{"compound": "barium orthophosphate (Ba3(PO4)2)", "space_group": "R-3m, No. 166", "method": "DFT-HSE06", "calculated energy band gap [eV]": 7.07}
{"compound": "InRhTiO5", "space_group": "P-1", "method": "DFT-r2SCAN", "calculated energy band gap [eV]": 1.71}